With Ziman's formula (on r²SCAN's electron-phonon coupling, with PBEsol's spin-orbit correction), we obtain for hexagonal Ta3SiC2 (No. 194) a temperature coefficient of the phonon-limited resistivity at 300 K (r2SCAN, with any spin-orbit correction) of 0.387 % per K. Calculations on orthorhombic La2InTe (No. 63) with Ziman's formula (on r²SCAN's electron-phonon coupling, with PBEsol's spin-orbit correction) yield a temperature coefficient of the phonon-limited resistivity at 300 K (r2SCAN, with any spin-orbit correction) of 0.343 % per K. Calculations on orthorhombic TiW3 (No. 71) with Ziman's formula (on r²SCAN's electron-phonon coupling, with PBEsol's spin-orbit correction) yield a temperature coefficient of the phonon-limited resistivity at 300 K (r2SCAN, with any spin-orbit correction) of 0.379 % per K. Calculations on orthorhombic ordered Hf0.5Ti0.5Ge2 (No. 38) with Ziman's formula (on r²SCAN's electron-phonon coupling, with PBEsol's spin-orbit correction) yield a temperature coefficient of the phonon-limited resistivity at 300 K (r2SCAN, with any spin-orbit correction) of 0.373 % per K. Calculations on TiTaNi6 (P-6m2) with Ziman's formula (on r²SCAN's electron-phonon coupling, with PBEsol's spin-orbit correction) yield a temperature coefficient of the phonon-limited resistivity at 300 K (r2SCAN, with any spin-orbit correction) of 0.378 % per K. Calculations on hexagonal Zr5CdPb3 (No. 193) with Ziman's formula (on r²SCAN's electron-phonon coupling, with PBEsol's spin-orbit correction) yield a temperature coefficient of the phonon-limited resistivity at 300 K (r2SCAN, with any spin-orbit correction) of 0.348 % per K. With Ziman's formula (on r²SCAN's electron-phonon coupling, with PBEsol's spin-orbit correction), we obtain for orthorhombic TaNiGe (No. 62) a temperature coefficient of the phonon-limited resistivity at 300 K (r2SCAN, with any spin-orbit correction) of 0.355 % per K. Calculations on monoclinic Hf2NiGa3 (No. 8) with Ziman's formula (on r²SCAN's electron-phonon coupling, with PBEsol's spin-orbit correction) yield a temperature coefficient of the phonon-limited resistivity at 300 K (r2SCAN, with any spin-orbit correction) of 0.353 % per K. Calculations on monoclinic Hf2Zr2C3 (No. 12) with Ziman's formula (on r²SCAN's electron-phonon coupling, with PBEsol's spin-orbit correction) yield a temperature coefficient of the phonon-limited resistivity at 300 K (r2SCAN, with any spin-orbit correction) of 0.462 % per K. Calculations on Hf2AlC MAX phase (P63/mmc) with Ziman's formula (on r²SCAN's electron-phonon coupling, with PBEsol's spin-orbit correction) yield a temperature coefficient of the phonon-limited resistivity at 300 K (r2SCAN, with any spin-orbit correction) of 0.388 % per K. With Ziman's formula (on r²SCAN's electron-phonon coupling, with PBEsol's spin-orbit correction), we obtain for HfMoSi (Pnma) a temperature coefficient of the phonon-limited resistivity at 300 K (r2SCAN, with any spin-orbit correction) of 0.380 % per K. Calculations on 1T-TiTe2 (P-3m1) with Ziman's formula (on r²SCAN's electron-phonon coupling, with PBEsol's spin-orbit correction) yield a temperature coefficient of the phonon-limited resistivity at 300 K (r2SCAN, with any spin-orbit correction) of 0.354 % per K. Calculations on α-thorium (spin-orbit: if heavy) with Ziman's formula (on r²SCAN's electron-phonon coupling, with PBEsol's spin-orbit correction) yield a temperature coefficient of the phonon-limited resistivity at 300 K (r2SCAN, with any spin-orbit correction) of 0.341 % per K. With Ziman's formula (on r²SCAN's electron-phonon coupling, with PBEsol's spin-orbit correction), we obtain for 1T-palladium ditelluride a temperature coefficient of the phonon-limited resistivity at 300 K (r2SCAN, with any spin-orbit correction) of 0.345 % per K. With Ziman's formula (on r²SCAN's electron-phonon coupling, with PBEsol's spin-orbit correction), we obtain for tetragonal SrLa4Te5 (No. 139) a temperature coefficient of the phonon-limited resistivity at 300 K (r2SCAN, with any spin-orbit correction) of 0.342 % per K. With Ziman's formula (on r²SCAN's electron-phonon coupling, with PBEsol's spin-orbit correction), we obtain for YHf2N3 (I4/mmm) a temperature coefficient of the phonon-limited resistivity at 300 K (r2SCAN, with any spin-orbit correction) of 0.416 % per K.